gamma-TiH (P4_2/mmc, No. 131) by PBE → elastic shear modulus 32 GPa, Young's modulus (Y) 88 GPa
LiBiF6 (P4_2/m, No. 84) by r²SCAN → elastic shear modulus 4.1 GPa, Young's modulus (Y) 11 GPa
BaPtPb3 (I4mm, No. 107) by r²SCAN → elastic shear modulus 17 GPa, Young's modulus (Y) 47 GPa
TmNi2B2 (C2/c, No. 15) by PBE → elastic shear modulus 32 GPa, Young's modulus (Y) 91 GPa
La2ThO4Cl2 (I4/mmm, No. 139) by r²SCAN → elastic shear modulus 50 GPa, Young's modulus (Y) 127 GPa
SrPdB2O5 (P1) by r²SCAN → elastic shear modulus 27 GPa, Young's modulus (Y) 69 GPa
MnThSe3 (Cmcm, No. 63) by r²SCAN → elastic shear modulus 34 GPa, Young's modulus (Y) 87 GPa
La2Hg3Cd (P6/mmm, No. 191) by r²SCAN → elastic shear modulus 24 GPa, Young's modulus (Y) 63 GPa
CdTiTeO6 (P312, No. 149) by r²SCAN → elastic shear modulus 51 GPa, Young's modulus (Y) 136 GPa
NbMoSi4 (P6422) by r²SCAN → elastic shear modulus 160 GPa, Young's modulus (Y) 380 GPa
LiLuSn (F-43m, No. 216) by r²SCAN → elastic shear modulus 23 GPa, Young's modulus (Y) 59 GPa
Li2B3N3Se (P321, No. 150) by r²SCAN → elastic shear modulus 48 GPa, Young's modulus (Y) 116 GPa
HgB2O3F2 (Cm, No. 8) by r2SCAN+rVV10 → elastic shear modulus 37 GPa, Young's modulus (Y) 91 GPa
LiLaEuCd (F-43m, No. 216) by r²SCAN → elastic shear modulus 16.5 GPa, Young's modulus (Y) 42 GPa
Sr4V3O9 (Immm, No. 71) by PBE → elastic shear modulus 76 GPa, Young's modulus (Y) 190 GPa
YNiIn2 (Cmcm, No. 63) by r²SCAN → elastic shear modulus 46 GPa, Young's modulus (Y) 119 GPa
CsCuThTe3 (Cmcm, No. 63) by r2SCAN+rVV10 → elastic shear modulus 15 GPa, Young's modulus (Y) 37 GPa
LiBeSb (P63mc) by r²SCAN → elastic shear modulus 50.6 GPa, Young's modulus (Y) 118 GPa
V3B4 (Immm, No. 71) by r²SCAN → elastic shear modulus 249 GPa, Young's modulus (Y) 582 GPa
Zn3Al2Se6 (R3, No. 146) by r²SCAN → elastic shear modulus 26 GPa, Young's modulus (Y) 66 GPa
BiCuPd2O6 (Cmmm, No. 65) by r2SCAN+rVV10 → elastic shear modulus 50 GPa, Young's modulus (Y) 139 GPa
NiIn2Sn (P4/nmm, No. 129), spin-unpolarized by r²SCAN → elastic shear modulus 28 GPa, Young's modulus (Y) 73 GPa
Ba2CoRhN2 (P-3m1, No. 164) by r2SCAN+rVV10 → elastic shear modulus 25 GPa, Young's modulus (Y) 66 GPa
D019 Ti3In (P63/mmc) by r²SCAN → elastic shear modulus 49 GPa, Young's modulus (Y) 130 GPa